tetragonal LiIn2AsS2 in I-4m2; TPSSh; median optical excitation energy 5.533 eV